First-principles data

Task: estimate the LAK on r2SCAN geometries result for an O atom (bonded to 1 In, 2 Ga and 1 Zn; 3.86 Å from the defect) at an O vacancy (charge +2; the missing O was bonded to 1 In, 1 Ga and 1 Zn; nearest metals Ga at 2.1 Å, Zn at 2.1 Å, In at 2.5 Å, Ga at 3.0 Å and Zn at 3.4 Å) in InGaZnO4 (amorphous) (remark: such values missed their lab check; a learned potential made the glass; the sign means little, as η is near 1).
Answer: ¹⁷O quadrupolar coupling constant C_Q -2.43 MHz